triclinic SrLa7Ti8Sb8O48 (space group P1)
functional: HSE06
formation energy: -2.64 eV per atom

tetragonal KTi4As3O2 (space group P4/mmm)
functional: r2SCAN
formation energy: -1.68 eV per atom

trigonal Li9Ir8Al19 (space group P-31m)
functional: r2SCAN
formation energy: -0.72 eV per atom

orthorhombic Sr2HfO4 (space group Pbam)
functional: r2SCAN
formation energy: -3.41 eV per atom

rhombohedral Dy7O9F3 (space group R3)
functional: r2SCAN
formation energy: -4.03 eV per atom

triclinic Sr7Ag24BeF48 (space group P1)
functional: r2SCAN
formation energy: -2.06 eV per atom

tetragonal BaMgC (space group P4/nmm)
functional: r2SCAN
formation energy: 0.30 eV per atom

rhombohedral BeGaPTe (space group R3m)
functional: r2SCAN+rVV10
formation energy: -0.47 eV per atom